Computed values

r2SCAN+rVV10 run on a single W adatom on Ir(111) under 1.5% of biaxial compression finished: shortest interatomic distance to Ir at the equilibrium adsorption site (lowest in energy) = 2.34 Å, vertical adatom height in the most favourable adsorption site, referenced to the clean surface's outermost atom = 1.81 Å, QTAIM (Bader) charge at the minimum-energy site = 0.86 e, Hirshfeld spin moment (absolute value) of the adsorbed atom at its global-minimum adsorption site = 0.00 μ_B, energy in the hcp hollow less that in the fcc hollow = -0.173 eV